Calculated properties

Within HSE06, the (101) facet of tetragonal Ir-Pt-Ni compound IrPt4Ni5 [P4/mmm] (10.6 Å thick film) (remark: doubtful) is found to have a work function of 4.49 eV. Within HSE06, the (10-10) surface of Ta2CoAl3 [P63/mmc] (13.2 Å film) is found to have a work function of 4.09 eV. Within r2SCAN, the (010) surface of Zr3NbN3 [Cmcm] (9.0 Å film) is found to have a work function of 2.53 eV. The (010) facet of orthorhombic Ti-Nb-Mo compound Ti2NbMo3 [Amm2] (4.4 Å thick film) was studied in HSE06 (remark: doubtful), where its work function equals 4.36 eV.